PBEsol gives the O adatom on the (111) surface of Cu in Fm-3m (unreconstructed vicinal (557), step type: A (close-packed, square microfacet), terrace width: 12.4 Å, coverage: 1 O/7.6 Å of step) (remark: not checked against measurements) a step binding energy (most stable step site vs. most stable terrace site, positive if the step is favored) of 0.21 eV, a change in step energy per unit length on moving O from the terrace to the step of -28 meV/Å, a log₁₀(θ_step/θ_terrace) for the most favorable step and terrace sites in the dilute Boltzmann limit at 25 °C of 3.6, a log₁₀(θ_step/θ_terrace) for the most favorable step and terrace sites in the dilute Boltzmann limit at 200 °C of 2.3 and a log₁₀(θ_step/θ_terrace) for the most favorable step and terrace sites in the dilute Boltzmann limit at 400 °C of 1.6.